Simulation summary

PBE gives SrCa2Bi2 [P-3m1] a theoretical density of 5.03 g/cm³, an energy relative to competing phases of -23 meV per atom and an E_coh of 2.99 eV atom⁻¹. r²SCAN predicts that LaCoAl3 [I4mm] has a theoretical density of 4.76 g/cm³, an energy relative to competing phases of 154 meV per atom, an E_coh of 4.27 eV atom⁻¹ and a DOS(EF) of 0.40 per eV per atom.